First-principles data

yttrium ruthenium germanide (Y3Ru2Ge7) (space group #65)
functional: DFT (r2SCAN)
DOS(EF): 0.37 per eV per atom

intermetallic La2ScMg5 (space group #139)
functional: DFT (r2SCAN)
mean atomic volume: 26.8 Å^3/atom

KAgUSe3 (space group Cmcm)
functional: r2SCAN+rVV10
a-axis hole effective mass: 0.76 mₑ
hole mass parallel to the c-axis: 2.4 mₑ
mh* along b: 8.0 mₑ

HgMoO8S2 (space group #148)
functional: r2SCAN+U
formation energy relative to the convex hull: 25 meV per atom
mass density: 4.97 g/cm³
ΔEf with SOC: -1.445 eV per atom

intermetallic Mg4TaPt5 (space group #123)
functional: DFT (r2SCAN)
imaginary part of the dielectric constant due to interband transitions at 0.5 eV: 63
imaginary part of the dielectric constant due to interband transitions at 0.75 eV: 52
imaginary part of the dielectric constant due to interband transitions at 1 eV: 45
imaginary part of the dielectric constant due to interband transitions at 1.25 eV: 35
imaginary part of the dielectric constant due to interband transitions at 1.5 eV: 27
imaginary part of the dielectric constant due to interband transitions at 2 eV: 16

intermetallic Sc5Mg2Ir2Pd (space group #127)
functional: DFT (r2SCAN)
worst-axis resistivity scaling figure of merit ρ0 × λ: 25.9 ×10⁻¹⁶ Ω m²

ScPtP (space group P-6m2)
functional: DFT (r2SCAN)
DOS(EF) (with SOC): 0.37 per eV per atom
cohesive energy Ec including the spin-orbit interaction: 5.51 eV per atom

iron germanide (Fe8Ge) (space group #139)
functional: DFT (r2SCAN)
per-atom electron population of the occupied Fe(3d) states: 6.8
band center ε_3d − EF of occupied Fe states: -2.62 eV
per-atom electron population of the occupied Ge(4s) states: 1.5
band center ε_4s − EF of occupied Ge states: -9.93 eV
per-atom electron population of the occupied Ge(4p) states: 3.4
band center ε_4p − EF of occupied Ge states: -4.63 eV

intermetallic Nb4Ru5Ir4 (space group #87)
functional: DFT (r2SCAN)
per-atom electron population of the occupied Nb(4d) states: 4.1
band center ε_4d − EF of occupied Nb states: -3.01 eV
per-atom electron population of the occupied Ru(4d) states: 7.2
band center ε_4d − EF of occupied Ru states: -2.81 eV
per-atom electron population of the occupied Ir(5d) states: 7.9
band center ε_5d − EF of occupied Ir states: -3.39 eV

intermetallic Y4Mg5In (space group #12)
functional: DFT (r2SCAN)
zz component of the In electric-field-gradient tensor in its principal axis system: 10.3 ×10²¹ V/m²
ηQ(In): 0.27
modulus of the indium nuclear quadrupole coupling e²Qq/h: 192 MHz
maximum indium nuclear quadrupole resonance (NQR) frequency: 31.8 MHz

rubidium scandium plutonium chloride (RbScPuCl6) (space group #163)
functional: r2SCAN+rVV10
net spin moment: 0.67 μB/atom

C16H18N2O9 (space group #1)
functional: r2SCAN+rVV10
shortest H–O bond length: 0.98 Å
shortest H–N bond length: 1.04 Å
shortest C–H bond length: 1.08 Å
shortest C–O bond length: 1.23 Å
shortest C–N bond length: 1.33 Å
distance between nearest carbon atoms: 1.39 Å

lithium thallium strontium bromide (LiTlSrBr4) (space group #11)
functional: r2SCAN+rVV10
E_f: -1.77 eV per atom

intermetallic MgRhSn4 (space group #140)
functional: DFT (r2SCAN)
worst-axis resistivity scaling figure of merit ρ0 × λ: 23.9 ×10⁻¹⁶ Ω m²

intermetallic V2Ir5Pt (space group #38)
functional: DFT (r2SCAN)
average atomic basin volume of vanadium from Bader analysis: 8.5 Å^3
average atomic basin volume of iridium from Bader analysis: 15.7 Å^3
average atomic basin volume of platinum from Bader analysis: 15.9 Å^3

cesium silver tin telluride (Cs2Ag2SnTe4) (space group #42)
functional: r2SCAN+rVV10
formation energy relative to the convex hull: 0.0 meV per atom
cohesive energy per atom: 3.01 eV per atom
mass density: 5.77 g/cm³
ΔEf with SOC: -0.630 eV per atom

Pr2MgPtO6 (space group P21/c)
functional: DFT (r2SCAN)
remark: 4f levels left out
formation energy relative to the convex hull: 0.0 meV per atom
mass density: 8.03 g/cm³
ΔEf with SOC: -2.684 eV per atom

yttrium cobalt ruthenium silicide (Y2CoRuSi2) (space group #115)
functional: DFT (r2SCAN)
wavelength of the reflectance dip: 580 nm
R_min at the reflectivity dip: 44 %

CdIrO6Te (space group #163)
functional: hybrid DFT (HSE06)
theoretical minimum vertical gap between the valence and conduction bands: 1.54 eV

rock salt AmP
functional: DFT (r2SCAN)
net spin moment: 3.00 μB/atom

lead yttrium copper selenide (PbYCuSe3) (space group #63)
functional: r2SCAN shifted to the HSE06 gap
index of refraction along a at a wavelength of 589 nm: 3.65
refractive index along the b axis at 589 nm: 3.41
n (E ∥ c, λ = 589 nm): 3.38

intermetallic Sc4Ir2Au (space group #166)
functional: DFT (r2SCAN)
remark: metallic, and in good metals electrons carry most of the heat
Wiedemann–Franz electronic thermal conductivity at 300 K: 40 W m⁻¹ K⁻¹
K/G: 2.61
longitudinal sound velocity vL: 4.52 km s⁻¹
sound velocity vT (shear mode): 2.28 km s⁻¹
vm: 2.55 km s⁻¹
ΘD: 284 K
κL,min: 0.70 W m⁻¹ K⁻¹

calcium scandium boride (CaScB12) (space group #123)
functional: DFT (r2SCAN)
imaginary part of the dielectric constant due to interband transitions at 3 eV: 6.6
imaginary part of the dielectric constant due to interband transitions at 5 eV: 8.1

intermetallic HfZr2Rh (space group #123)
functional: DFT (r2SCAN)
plasma frequency: 4.07 eV
√⟨v_F²⟩: 3.49 ×10⁵ m/s
ρ·λ: 11.1 ×10⁻¹⁶ Ω m²
plasma frequency along the direction where it is lowest: 3.80 eV
maximum plasma frequency: 4.20 eV
resistivity scaling figure of merit ρλ for the best axis: 10.6 ×10⁻¹⁶ Ω m²

BaAgAuF6 (space group C2)
functional: r2SCAN shifted to the HSE06 gap
theoretical onset–gap separation (E_onset − E_gap): 0.16 eV
direct optical absorption onset E_onset at 10 μm⁻¹: 2.05 eV
ideal solar cell efficiency for a 0.5 μm thick absorber with direct absorption only: 17.9 %

intermetallic Ti4VZn (space group #12)
functional: DFT (r2SCAN)
remark: metallic, and in good metals electrons carry most of the heat
K/G: 2.32
longitudinal sound velocity vL: 5.93 km s⁻¹
sound velocity vT (shear mode): 3.10 km s⁻¹
vm: 3.47 km s⁻¹
ΘD: 407 K
κL,min: 1.0 W m⁻¹ K⁻¹

copper tantalum vanadium selenide (Cu6TaVSe8) (space group #115)
functional: DFT (r2SCAN)
mean atomic volume: 22.2 Å^3/atom

lithium silver copper bromide (Li2AgCuBr4) (space group #31)
functional: r2SCAN+rVV10 shifted to the HSE06 gap
index of refraction along a at a wavelength of 589 nm: 1.87
refractive index along the b axis at 589 nm: 1.86
n (E ∥ c, λ = 589 nm): 1.87

Hf2Cr4Zn3C3 (space group C2/c)
functional: DFT (r2SCAN)
E_f: -0.34 eV per atom

intermetallic Ba2Ir3Al9 (space group #63)
functional: DFT (r2SCAN)
zz component of the Ba electric-field-gradient tensor in its principal axis system: 14.1 ×10²¹ V/m²
ηQ(Ba): 0.26
modulus of the barium nuclear quadrupole coupling e²Qq/h: 80.3 MHz
maximum barium nuclear quadrupole resonance (NQR) frequency: 40.6 MHz

La2HTe2F (space group P-6m2)
functional: r2SCAN shifted to the HSE06 gap
theoretical onset–gap separation (E_onset − E_gap): 0.20 eV
direct optical absorption onset E_onset at 10 μm⁻¹: 3.08 eV
coefficient of direct absorption for 589 nm light: 0.00 per μm
ideal solar cell efficiency for a 0.5 μm thick absorber with direct absorption only: 11.8 %

thallium ruthenium fluoride (Tl2RuF6) (space group #12)
functional: DFT (r2SCAN)
hole effective mass at 9° from the a* axis: 15 mₑ
mh* along b: 35 mₑ
hole effective mass at 9° from the c axis: 45 mₑ